formula, space group, method, remark, result
TlInS₂, "R3̄m, #166", DFT (r2SCAN), -, density 6.56 g/cm³; energy above competing phases -18 meV/atom; cohesive energy 3.30 eV/atom
In₀.₅₆₂₅Al₀.₄₃₇₅As₀.₃₁₂₅P₀.₆₈₇₅/Ga₀.₃₇₅In₀.₆₂₅As on In₀.₅₆₂₅Al₀.₄₃₇₅As₀.₃₁₂₅P₀.₆₈₇₅(001), -, HSE06 + spin-orbit coupling, -, electron barrier from the first layer into the second -0.803 eV; hole barrier from the first layer into the second -0.657 eV; computed first layer's gap 2.03 eV; computed second layer's gap 0.573 eV
tetragonal AlInP₂(100) [zincblende (110)] on top of cubic CaSe(100), -, r2SCAN+rVV10, -, work of separation 0.383 J/m²; shortest distance across 2.97 Å; interface dipole 0.903 eV
hexagonal MoS₂(0001) on top of orthorhombic SrSi₆N₈(010), -, r2SCAN+rVV10, -, work of separation 0.305 J/m²; shortest distance across 3.10 Å; interface dipole 0.0530 eV
BN/WSeTe van der Waals heterostructure, -, r2SCAN+rVV10 with HSE06 band edges, -, electron barrier from the lower sheet into the upper 2.03 eV
hexagonal TaGe₂(0001) on top of tetragonal VNi₃(112), -, r2SCAN+rVV10, -, work of separation 4.49 J/m²; shortest distance across 2.36 Å; contact potential -0.666 eV
Mg₂ZnS₃, "Cmc2₁, #36", "HSE06 with spin-orbit coupling where it matters, at 300 K", -, density-of-states mass of the electrons in HSE06 0.25 mₑ
amorphous AlN₀.₂₇O₁.₀₉ on 4H-SiC, -, dielectric-dependent PBE0, a learned potential made the glass, computed insulator gap 5.93 eV